GGA-PBEsol predicts that the (11-20) surface of RbLiPbCl6 (P312) (6.6 Å film) has an EA of 5.81 eV.
r²SCAN predicts that the (110) surface plane of cadmium tin oxide (CdSnO₂) (No. 11) (film thickness 8.3 Å) has an EA of 3.45 eV.
BEEF-vdW predicts that the (110) surface of KAuC2 (P4/mmm) (12.0 Å film) has an EA of 3.05 eV.
LDA gives the (112̄0) surface plane of titanium tin oxide (Ti₂SnO₆) (No. 162) (film thickness 10.0 Å) an EA of 5.56 eV.
GGA-PBEsol predicts that the (11-20) surface of CdZn3Se2Te2 (R3m) (4.2 Å film) has an EA of 3.34 eV.
LDA gives the (010) surface plane of GaAl₂As₂Sb (No. 44) (film thickness 6.2 Å) an EA of 4.82 eV.
GGA-PBEsol gives the (101̄0) surface plane of Na₃Ba₃PBi₂ (No. 189) (film thickness 14.5 Å) an EA of 2.63 eV.
HSE predicts that the (001) surface plane of magnesium cadmium sulfide (MgCd₂S₃) (No. 71) (film thickness 11.3 Å) has an EA of 4.43 eV.
GGA-PBEsol gives the (112̄0) surface plane of InAl₄N₂P₃ (No. 160) (film thickness 5.5 Å) an EA of 4.61 eV.
r²SCAN predicts that a (110)-oriented film of cadmium zinc selenide (Cd₂ZnSe₃) (~8 Å slab cut parallel to the {21-30} planes of the hexagonal parent structure) has an EA of 3.93 eV.
HSE predicts that the (010) surface plane of K₂VCl₃F (No. 71) (film thickness 12.2 Å) (remark: not the ground state) has an EA of 1.39 eV.
r²SCAN gives the (010) surface plane of thallous triiodide (No. 62) (film thickness 9.3 Å) an EA of 4.58 eV.
r2SCAN+rVV10 gives a sheet of Hf3S2SeTe3 (P31m) (3 layers) an EA of 4.75 eV.
r²SCAN gives the (100) surface plane of Ca₂ZnNAs (No. 11) (film thickness 19.0 Å) an EA of 1.48 eV.
PBEsol+U gives the (110) surface plane of MgMnBi₂S₄Br₂ (No. 12) (film thickness 11.1 Å) (remark: not the ground state) an EA of 4.11 eV.
HSE predicts that the (110) surface of AgBi3O4Br2 (Amm2) (5.9 Å film) has an EA of 2.69 eV.
GGA-PBEsol predicts that the (001) surface of CrSbSe (P213) (9.4 Å film) has an EA of 4.68 eV.
HSE predicts that the (110) surface plane of intermetallic MgZrIrAl (No. 216) (film thickness 4.5 Å) has an EA of 3.70 eV.
LDA predicts that the (100) surface plane of α-dimagnesium tricarbide (film thickness 13.2 Å) has an EA of 3.63 eV.
optPBE-vdW predicts that the (001) surface of ScAgSe2 (P212121) (13.1 Å film) has an EA of 5.10 eV.
r²SCAN predicts that the (010) surface plane of KCNS (No. 57) (film thickness 13.1 Å) has an EA of 1.57 eV.
r²SCAN predicts that the (100) surface plane of ordered Cd₀.₂Hg₀.₄Zn₀.₄Se (No. 44) (film thickness 8.3 Å) has an EA of 4.41 eV.
HISS gives the (010) surface plane of Pb₂CdS₂Se (No. 1) (film thickness 4.2 Å) an EA of 3.24 eV.
r²SCAN gives the (010) surface plane of Bi₃AsSe₃ (No. 11) (film thickness 10.5 Å) an EA of 4.54 eV.